Calculated properties

| Formula | Symmetry | Case | Theory | Remark | Result |
|---|---|---|---|---|---|
| NbCo4Ni3Si4 | Pm | - | PET-OMat-S (machine-learned potential) | - | GH 59.76 GPa; modulus of elasticity (Hill average) 162.3 GPa |
| Mg2AsCl | P3m1 | -2.4% equibiaxial strain in (0001) | PBE+D3(BJ) | - | energy relative to the unstrained structure 9.312 meV per atom; mean in-plane normal stress in the tension-positive convention -2.822 GPa |
| berlinite (AlPO4) | P3121 | pressure: 10 GPa | DFT-PBE | - | electron effective mass m* 0.47 mₑ |
| Al3GaP4 | Cm | using the GaAl3As4 cell parameters | HSE06@PBE | - | calculated smallest valence-to-conduction band gap at the same k-point 2.469 eV |
| Sn3GeO8 | Pmm2 | - | DFT-PBE | - | energy relative to the Immm ordering 6.747 meV per atom |
| In2Sc2YN5 | Imm2 | -1% equibiaxial strain in (001) | DFT-PBEsol | - | mh* (harmonic average over directions) 0.375 mₑ |
| GaIn3Te4 | I422 | - | PET-MAD-S 1.6 (machine-learned potential) | without LO-TO splitting | ω_max(Γ) 184 cm^-1 |
| AlAg | P-6m2 | uniaxially strained by +0.8% along [0001] | SevenNet-0 (machine-learned potential) | - | energy relative to the unstrained structure 0.268 meV per atom; uniaxial normal stress (compression negative) 0.627 GPa |
| AlKF4 | I-4m2 | +3% [100]/[001] shear strain | PW91 | - | calculated smallest valence-to-conduction band gap at the same k-point 6.494 eV |
| AlScYN3 | P3m1 | uniaxially strained by +2.4% along [1-100] | PET-OMAD-S (machine-learned potential) | - | energy relative to the unstrained structure 5.170 meV per atom; uniaxial normal stress (compression negative) 5.948 GPa |
| Al2Ag2Co | R-3m | ferromagnetic (11-20) sheets with alternating magnetization | WC | - | density of states within about 0.4 eV of the Fermi energy 0.580 states/eV per atom; maximum local spin moment 0.018 μB |
| MoW3Te8 | P-6m2 | - | rSCAN | - | electron effective mass m* 0.48 mₑ |